Computed values

When Gd2HgO4 [C2/m] is calculated with Boltzmann equation in r²SCAN, the proportion of κL due to wave-like phonon tunnelling at 300 K (Boltzmann equation, r2SCAN) is 5.32 % and the average phonon linewidth-to-frequency ratio at 300 K from the Boltzmann transport equation with r2SCAN is 2.21 %. When monoclinic La3Bi2Te [C2/m] is calculated with r²SCAN, the line resistivity at 8 nm linewidth and 300 K (square cross-section, r2SCAN) is 64.7 μΩ cm. We ran strained cells' levels (r²SCAN, without spin-orbit coupling) on rhombohedral Cd5Te4S [R3m] and found that its conduction-band deformation potential is 3.5 eV. We ran Boltzmann equation in r²SCAN on cubic Sc3Al5O12 [Ia-3d] and found that its proportion of κL due to wave-like phonon tunnelling at 300 K (Boltzmann equation, r2SCAN) is 31.90 %, its κL anisotropy (max/min) at 300 K from the r²SCAN phonon BTE is 1.00, its lattice thermal conductivity along the least conductive direction at 300 K (BTE, r2SCAN) is 5.18 W/mK, its average phonon linewidth-to-frequency ratio at 300 K from the Boltzmann transport equation with r2SCAN is 2.56 %, its mean κ_lat at T = 300 K obtained by solving the phonon Boltzmann equation with r2SCAN force constants is 5.18 W/mK and its mean phonon thermal conductivity κph at 300 K and 20 nm grain size calculated with the r2SCAN functional is 3.1 W/mK.